DFT results

We ran HSE06//r2SCAN+rVV10 on the removal of one surface atom as GaF3(g) on rearranged form of fluorinated β-Ga2O3(010), with terminal F and bridging F, after adsorbing 0.7 HF per nm² (1.37 nm² cell) (remark: not checked against measurements; a rebuilt layer, which a real surface needn't reach; an upper bound) and found that its E_rem, lowest value among the sites found, any ligands sourced from the surface is 3.16 eV. We ran rev-vdW-DF2//r2SCAN+rVV10 on the removal of one surface atom as HfF4(g) on hydroxylated monoclinic HfO2(001) surface bearing 7.6 bridging OH/nm², after 7.6 OH/nm² were substituted by F (1.05 nm² cell) (remark: not checked against measurements; an upper bound) and found that its E_rem, lowest value among the sites found, any ligands sourced from the surface is 5.68 eV. When the removal of one surface atom as PtI2(g) on initially bare Pt(111), after adsorbing 5.0 I per nm² (0.80 nm² cell) is calculated with rev-vdW-DF2//r2SCAN+rVV10 (remark: not checked against measurements; an upper bound), the E_rem, lowest value among the sites found, any ligands sourced from the surface is 5.74 eV. When the removal of one surface atom as GaF3(g) on surface obtained from bare a-InGaZnO4 by exchanging 7.7 O per nm² for 2 F apiece (1.16 nm² cell) is calculated with RPBE//r2SCAN+rVV10 (remark: not checked against measurements; a rebuilt layer, which a real surface needn't reach; an upper bound; one patch of a glass that a learned potential made), the E_rem, lowest value among the sites found, any ligands sourced from the surface is 1.32 eV. When the removal of one surface atom as GeI2(g) on partially I-substituted Ge(111):H (one H per top Ge atom, 2.4 H nm⁻² exchanged for I) (1.25 nm² cell) is calculated with rev-vdW-DF2//r2SCAN+rVV10 (remark: not checked against measurements; an upper bound), the E_rem, lowest value among the sites found, any ligands sourced from the surface is 4.45 eV. When the removal of one surface atom as SiI(g) on I-exchanged Si(100)-(2×1):H (one H per dimer atom) with 5.1 H per nm² converted to I (1.18 nm² cell) is calculated with HSE06//r2SCAN+rVV10 (remark: not checked against measurements; an upper bound), the E_rem, lowest value among the sites found, any ligands sourced from the surface is 5.80 eV. We ran HSE06//r2SCAN+rVV10 on the removal of one surface atom as TiBr4(g) on hydroxylated anatase TiO2(001) surface bearing 4.7 terminal OH/nm², after 4.7 OH/nm² were substituted by Br (1.28 nm² cell) (remark: not checked against measurements; an upper bound) and found that its E_rem, lowest value among the sites found, any ligands sourced from the surface is 4.98 eV. When the removal of one surface atom as SiF4(g) on α-quartz SiO2(0001) with a geminal silanol density of 9.7 nm⁻², after 9.7 nm⁻² of surface OH was swapped for F (1.44 nm² cell) is calculated with rev-vdW-DF2//r2SCAN+rVV10 (remark: not checked against measurements; an upper bound), the E_rem, lowest value among the sites found, any ligands sourced from the surface is 5.58 eV. We ran r2SCAN+rVV10 on the removal of one surface atom as AlF3(g) on hydroxylated α-Al2O3(0001) with 15.3 bridging OH/nm², after substitution of 15.3 OH/nm² by F (1.37 nm² cell) (remark: not checked against measurements; an upper bound) and found that its E_rem, lowest value among the sites found, any ligands sourced from the surface is 4.73 eV. When the removal of one surface atom as NH3(g) on β-Si3N4(0001) (F: 6.0 nm⁻², NH: 6.0 nm⁻²) plus 5.3 adsorbed HF per nm² (1.50 nm² cell) is calculated with RPBE//r2SCAN+rVV10 (remark: not checked against measurements; a rebuilt layer, which a real surface needn't reach; an upper bound), the E_rem, lowest value among the sites found, any ligands sourced from the surface is 0.56 eV. We ran RPBE//r2SCAN+rVV10 on the removal of one surface atom as SiF(g) on Si0.5Ge0.5(100)-(2×1) with one Cl per dimer atom, after F substitution of 3.3 Cl per nm² (1.23 nm² cell) (remark: not checked against measurements; an upper bound; one random arrangement of the alloy) and found that its E_rem, lowest value among the sites found, any ligands sourced from the surface is 4.22 eV. When the removal of one surface atom as MoCl5(g) on initially bare Mo(110), after adsorbing 7.2 Cl per nm² (0.84 nm² cell) is calculated with RPBE//r2SCAN+rVV10 (remark: not checked against measurements; an upper bound), the E_rem, lowest value among the sites found, any ligands sourced from the surface is 8.14 eV. When the removal of one surface atom as Ta(g) on initially bare cubic TaN(100), after replacing 10.4 N per nm² by O (0.77 nm² cell) is calculated with rev-vdW-DF2//r2SCAN+rVV10 (remark: not checked against measurements; a rebuilt layer, which a real surface needn't reach; an upper bound; the starting surface has a lower form), the E_rem, lowest value among the sites found, any ligands sourced from the surface is 11.23 eV. When the removal of one surface atom as Ir(g) on clean Ir(111) surface after uptake of 1.3 Cl atoms/nm² (0.76 nm² cell) is calculated with RPBE//r2SCAN+rVV10 (remark: not checked against measurements; an upper bound), the E_rem, lowest value among the sites found, any ligands sourced from the surface is 7.50 eV. When the removal of one surface atom as RhO2(g) on clean Rh(100) surface after uptake of 10.5 O atoms/nm² (1.15 nm² cell) is calculated with RPBE//r2SCAN+rVV10 (remark: not checked against measurements; a rebuilt layer, which a real surface needn't reach; an upper bound; r2SCAN+rVV10's magnetism here may be an artefact), the E_rem, lowest value among the sites found, any ligands sourced from the surface is 3.85 eV. We ran r2SCAN+rVV10 on the removal of one surface atom as Al(g) on clean Al(100) surface after uptake of 25.1 O atoms/nm² (1.27 nm² cell) (remark: not checked against measurements; a rebuilt layer, which a real surface needn't reach; an upper bound) and found that its E_rem, lowest value among the sites found, any ligands sourced from the surface is 4.79 eV. When the removal of one surface atom as H2O(g) on wurtzite ZnO(0001) hydroxylated with 5.6 bridging OH per nm², after adsorption of 5.5 HF per nm² (1.08 nm² cell) is calculated with RPBE//r2SCAN+rVV10 (remark: not checked against measurements; a rebuilt layer, which a real surface needn't reach; an upper bound; the polar slab has an unscreened field), the E_rem, lowest value among the sites found, any ligands sourced from the surface is 0.90 eV. We ran r2SCAN+rVV10 on the removal of one surface atom as Cu(g) on clean Cu(111) surface after uptake of 6.1 N atoms/nm² (0.66 nm² cell) (remark: not checked against measurements; a rebuilt layer, which a real surface needn't reach; an upper bound) and found that its E_rem, lowest value among the sites found, any ligands sourced from the surface is 3.54 eV. We ran RPBE//r2SCAN+rVV10 on the removal of one surface atom as TiCl4(g) on Cl adsorbed on clean TiN(100), coverage 11.2 nm⁻² (0.71 nm² cell) (remark: not checked against measurements; a rebuilt layer, which a real surface needn't reach; an upper bound) and found that its E_rem, lowest value among the sites found, any ligands sourced from the surface is -1.25 eV. When the removal of one surface atom as SnF4(g) on fluorinated rutile SnO2(110) slab (initially 4.7 terminal F nm⁻² and 4.7 μ-F nm⁻²) with 2.3 O nm⁻² exchanged for 2 F each (1.29 nm² cell) is calculated with RPBE//r2SCAN+rVV10 (remark: not checked against measurements; a rebuilt layer, which a real surface needn't reach; an upper bound; sensitive to the slab's thickness), the E_rem, lowest value among the sites found, any ligands sourced from the surface is 0.84 eV. We ran rev-vdW-DF2//r2SCAN+rVV10 on the removal of one surface atom as RuCl(g) on Ru(0001), with a quarter layer of O in hcp hollows (2×2), after adsorbing 11.9 Cl per nm² (1.01 nm² cell) (remark: not checked against measurements; a rebuilt layer, which a real surface needn't reach; an upper bound) and found that its E_rem, lowest value among the sites found, any ligands sourced from the surface is 5.55 eV. We ran r2SCAN+rVV10 on the removal of one surface atom as SO2(g) on 1L-MoS2 after S → O exchange of 5.7 S per nm² (1.40 nm² cell) (remark: not checked against measurements; an upper bound) and found that its E_rem, lowest value among the sites found, any ligands sourced from the surface is 9.01 eV. When the removal of one surface atom as Ni(g) on F adsorbed on clean NiAl(110), coverage 26.0 nm⁻² (0.92 nm² cell) is calculated with RPBE//r2SCAN+rVV10 (remark: not checked against measurements; a rebuilt layer, which a real surface needn't reach; an upper bound), the E_rem, lowest value among the sites found, any ligands sourced from the surface is 4.15 eV. We ran rev-vdW-DF2//r2SCAN+rVV10 on the removal of one surface atom as Ag(g) on initially bare Ag(100), after adsorbing 3.0 Cl per nm² (1.33 nm² cell) (remark: not checked against measurements; an upper bound) and found that its E_rem, lowest value among the sites found, any ligands sourced from the surface is 3.03 eV.